Simulation summary

Compound, Symmetry, Theory, Density of states within about 0.2 eV of the Fermi energy [states/eV per atom], Mean Fermi speed [10⁵ m/s], Spin polarization ratio near the Fermi energy [%], Largest single-site spin moment (m_max) [μ_B]
RuPtAgAl, F-43m, PBEsol, 1.136, 2.433, -18.14, 0.481